DFT results

Q: What does LDA give for trigonal LaScTe$_{3}$ (space group P3m1, No. 156) (keeping the LaAlTe$_{3}$ lattice)?
A: The direction-averaged hole mass m$_{h}$ (harmonic mean) is 0.680 m_0.

Task: estimate the PBEsol+SOC result for trigonal InAl$_{2}$Sb$_{3}$ (space group P3m1, No. 156) (P = 1.5 GPa).
Answer: direction-averaged hole mass m$_{h}$ (harmonic mean) 0.094 m_0

Q: What does LDA give for orthorhombic CdSnO$_{2}$ (space group Cmc2$_{1}$, No. 36) (remark: doubtful: the gap is so narrow that the bands may be inverted)?
A: The direction-averaged hole mass m$_{h}$ (harmonic mean) is 0.630 m_0.

Task: estimate the PBE result for cubic Sr$_{2}$TiSnO$_{6}$ (space group Fm$\bar{3}$m, No. 225) (keeping the Ba$_{2}$TiSnO$_{6}$ lattice) (remark: doubtful).
Answer: direction-averaged hole mass m$_{h}$ (harmonic mean) 1.167 m_0

Task: estimate the PBE+D3(BJ) result for trigonal HfZrS$_{4}$ (space group P$\bar{3}$m1, No. 164) (biaxial ε$_{∥}$ = -2.4%, (0001) plane).
Answer: direction-averaged hole mass m$_{h}$ (harmonic mean) 0.397 m_0, ΔE vs. the undeformed cell 13.97 meV per atom and average of the two in-plane principal stresses (tension taken as positive) -4.379 GPa

Q: What does PBEsol give for hexagonal Mg$_{4}$Ga$_{2}$O$_{7}$ (space group P6$_{3}$/mmc, No. 194) (P = 8 GPa)?
A: The direction-averaged hole mass m$_{h}$ (harmonic mean) is 2.580 m_0.

Task: estimate the GLLB-SC result for rhombohedral ZrSnGeSi$_{3}$N$_{8}$ (space group R3m, No. 160) (-1.2% strain applied along the [0001] axis).
Answer: direction-averaged hole mass m$_{h}$ (harmonic mean) 0.596 m_0

Q: What does SCAN give for BaSrHf2O6 (space group P4/mmm) (remark: doubtful)?
A: The direction-averaged hole mass m$_{h}$ (harmonic mean) is 1.258 m_0.